compound  symmetry  system  theory  result
BiNbO8Si2(100)  I-4m2  film thickness 6.8 Å  DFT (r2SCAN)  IP 6.91 eV
ordered Cd0.2Zn0.8S0.8Te0.2  R3m  -  MACE-MPA-0 (machine-learned potential)  Hill-averaged shear modulus GH 21.79 GPa; aggregate Young's modulus Y (VRH) 57.62 GPa; c11 81.09 GPa; c12 39.89 GPa; c13 33.61 GPa; c33 112.3 GPa